First-principles data

| compound | system | method | remark | absolute gallium-71 quadrupolar coupling C_Q averaged over all gallium atoms [MHz] | ⁷¹Ga QCC C_Q (mean magnitude over the 37 atoms with oxygen coordination number 4) [MHz] | ⁷¹Ga QCC C_Q (mean magnitude over the 31 atoms with oxygen coordination number 5) [MHz] | ⁷¹Ga QCC C_Q (mean magnitude over the 4 atoms with oxygen coordination number 6) [MHz] |
|---|---|---|---|---|---|---|---|
| amorphous form of Ga2O3 | 72 Ga atoms, defect-free, quenched sample 6 | r2SCAN | such values missed their lab check; a learned potential made the glass | 16.9 | 16.9 | 17.4 | 12.8 |